Simulation summary

DFT-r2SCAN run on La3Pt2Ga3 (Cmcm) finished: 5d-projected electron count per La site in the occupied bands = 2.0, normalized first moment of the occupied La 5d projected density of states about E_F = -2.30 eV, 4f-projected electron count per La site in the occupied bands = 0.2, normalized first moment of the occupied La 4f projected density of states about E_F = -1.74 eV, 5d-projected electron count per Pt site in the occupied bands = 8.9, normalized first moment of the occupied Pt 5d projected density of states about E_F = -3.44 eV